SrMgAuAg (R3m)
functional: DFT-PBEsol
average volume per atom: 24.6 A^3/atom

Y3Pt2Ni (P21/m)
functional: DFT-PBEsol
average volume per atom: 20.9 A^3/atom

ordered W₀.₆Mo₀.₄ (No. 69)
functional: SevenNet-l3i5 (machine-learned potential)
average volume per atom: 16.1 A^3/atom

PtRh₂Ru (No. 139)
functional: PET-OMat-S (machine-learned potential)
average volume per atom: 14.3 A^3/atom